First-principles data

According to HSE06, Ge on Zr's site next to Ge on Zr's site in monoclinic ZrO2 (space group P21/c) (charge -1, spin 1/2, about C1 symmetry, nucleus: O with 3 Zr at 2.13 to 2.18 Å, 2.54 Å from the atom with the most spin) (remark: this charge is never the stable one) has an isotropic hyperfine parameter a for ¹⁷O of -72.7 MHz, a ¹⁷O dipolar hyperfine coupling T (A∥ = a_iso + 2T) of -12.8 MHz, an oxygen-17 quadrupole coupling constant (QCC) of -0.58 MHz, a quadrupole asymmetry parameter of 0.08, a Voronoi spin population of the atom of 0.093 electrons and an atomic s spin population ρs (PAW sphere) of 0.009 electrons.